Simulation summary

TM predicts that Mn substituting for Zn in zinc-blende ZnS (space group F-43m) (1 in 16) has a net spin moment of the cell of 5 μB and a largest spin moment on one atom of 4.281 μB.

HISS predicts that the (110) surface of Sc2RuZn2 (space group I4/mmm) (9.1 Å film) has a work function of 4.1 eV.

PBEsol+DMFT predicts that the (10$\bar{1}$0) surface of Cu$_2$FeAlO$_4$ (copper iron aluminum oxide) (space group P$\bar{3}$m1, #164) (thickness t = 9.8 Å) has a largest lasting moment of a d shell in the paramagnet of 4.735 μB and a largest instantaneous moment of a d shell of 4.760 μB.

HSE gives the (100) surface of NbNiSi (niobium nickel silicide) (space group P4/nmm, #129) (thickness t = 5.3 Å) (remark: doubtful: it includes the strain energy of another functional's geometry) a surface energy of 2.8 J/m².

mBEEF gives the (11$\bar{2}$0) surface of CaCuAs (calcium copper arsenide) (space group P$\bar{6}$m2, #187) (thickness t = 8.1 Å) a theoretical band gap of 0.2 eV.

r²SCAN gives a neutral Ta-on-Ti antisite in Sr3TaTi2O9 (space group P-3m1) (45-atom cell) a mean outward shift of the defect site's first shell of neighbours of 0.003 Å and a largest shift of a host atom of 0.070 Å.

GGA-PBEsol predicts that the (100) surface of InGaSSe (space group Pmn2$_1$, #31) (thickness t = 3.9 Å) has an ionization potential of 5.6 eV.

HSE predicts that Ga$_2$In$_2$P$_3$As (space group Cmm2, #35) has a density of 4.750 g/cm³, a mean distance to the nearest neighbour of 2.440 Å, a lattice constant a of 8.061 Å, a lattice constant b of 8.086 Å, a lattice constant c of 5.760 Å and a mean distance from In to its 4 nearest neighbours of 2.548 Å.

HISS gives the (100) surface of CsHO (space group Pnma) (8.8 Å film) a theoretical band gap of 4.6 eV.

BEEF-vdW predicts that the (11$\bar{2}$0) surface of Mg$_3$N$_2$ (magnesium nitride) (space group R$\bar{3}$c, #167) (thickness t = 10.8 Å) has a theoretical smallest direct gap of 0.489 eV. In the lab, bulk Mg3N2 (anti-bixbyite, Ia-3) shows a band gap of 2.8 eV.

r²SCAN gives $\mathrm{V_{Mg}}$ (q = 0) in SrMg$_2$Ir$_4$Si$_4$ (strontium magnesium iridium silicide) (space group I$\bar{4}$2m, #121) (periodic cell with 33 atoms) a density of states within about 0.4 eV of the Fermi level of 0.374 states/eV per atom.

optB88-vdW gives the (100) surface of tetragonal Ba$_2$CaReO$_6$ (thickness t = 11.8 Å) a density of states within about 0.2 eV of the Fermi level of 0.553 states/eV per atom.